Compound  Space group  Method  Specific surface energy of the easiest face in its most favourable termination [J/m^2]  Work function of the most stable termination of the lowest-energy surface [eV]
CaTaN₂  R3̄m  r2SCAN+rVV10  1.30  1.95
Pt₂Te  P6₃/mmc  r²SCAN  0.52  4.64